[PBE+D3(BJ)] NbWSSe3 in P3m1: E_form = -0.78 eV per atom